{"compound": "trigonal Cs1 Sc2 Se3", "space_group": "P-3m1", "method": "r²SCAN", "magnetic moment [μB per atom]": 0.00}
{"compound": "tetragonal Ir3 Na1 Si3 Y1", "space_group": "P4/nmm", "method": "r²SCAN", "magnetic moment [μB per atom]": 0.00}
{"compound": "orthorhombic B1 Be4 Cl3 F8", "space_group": "Amm2", "method": "r²SCAN", "magnetic moment [μB per atom]": 0.00}
{"compound": "hexagonal B2 Ba3 Hf3 O12", "space_group": "P-62m", "method": "r²SCAN", "magnetic moment [μB per atom]": 0.00}